Calculated properties

We ran PBEsol + non-self-consistent spin-orbit coupling on rescaled r2SCAN geometries on a free-standing 1.76 nm thick (111) film of Rh (space group Fm-3m) (8 atomic layers, 300 K, current along [1-21]) (remark: not checked against measurements; the relaxation wasn't fully converged; functionals differ widely on its moments) and found that its ballistic electrical conductance per unit transverse length is 38.8 G₀/nm, its ballistic conductance normalised to cross-sectional area is 1.72 ×10¹⁵ S/m², its area-normalized ballistic conductance relative to bulk is 0.756 and its relative conductivity σ/σ_bulk (constant-τ approximation, same τ for both) is 0.632.

When the reaction Ta(N(CH3)2)N* → TaN* + N(CH3)2* on N-terminated ε-TaN(10-11) is calculated with harmonic transition-state theory on RPBE//rev-vdW-DF2, the log10 k_fwd (s⁻¹) at 200 °C is 1.9, the log10 k_fwd (s⁻¹) at 300 °C is 3.8, the log10 k_fwd (s⁻¹) at 400 °C is 5.0 and the log10(k_rev/s⁻¹) at 300 °C, per site at unit coverages is 7.2.